* Ca8LiPd3 (P422): GGA-PBEsol calculated band gap 0.00 eV
* MgBe2P2 (P-3m1, #164), lattice fixed to that of MgBe2As2: r²SCAN calculated minimum direct energy gap 3.023 eV
* RbMgTlF4 (I4mm, #107), under biaxial strain of -1.2% in the (001) plane: r²SCAN+D4 energy difference ΔE with respect to the unstrained lattice 1.635 meV per atom, average in-plane stress (σxx + σyy)/2 (tensile > 0) -1.387 GPa
* TlNaTeBr4Cl2 (C2, #5), lattice fixed to that of KNaTeBr4Cl2: AM05 calculated minimum direct energy gap 2.531 eV
* ordered Sn0.125Ge0.25Si0.625 (Pmm2, #25): r²SCAN calculated band gap 0.48 eV
* TiHfPtSe6 (P312, #149): rVV10 ΔHf -0.84 eV/atom
* ordered In0.8Ga0.2P0.2As0.8 (R3m, #160), under biaxial strain of +4.5% in the (0001) plane: GGA-PBEsol energy difference ΔE with respect to the unstrained lattice 37.54 meV per atom, average in-plane stress (σxx + σyy)/2 (tensile > 0) 4.718 GPa
* MAX-phase Hf2AlC: HSE volume per atom 16.6 Å^3/atom
* TaTi3Sb2P2 (P3m1): r²SCAN ΔHf -0.88 eV/atom
* CaCu4In (F-43m, #216), uniaxial strain ∥ [001]: +1.5%, transverse dimensions constant: HSE03 density of states N(E) averaged over approximately EF ± 0.2 eV 0.416 states/eV per atom, energy difference ΔE with respect to the unstrained lattice 1.355 meV per atom, stress along the uniaxial loading direction (positive for tension) 1.732 GPa
* CsBiN (C2/m, #12): GGA-PBEsol ΔHf -0.26 eV/atom
* Al2ZrO5 (Cmcm, #63), under biaxial strain of -1% in the (001) plane: sX-LDA calculated minimum direct energy gap 6.490 eV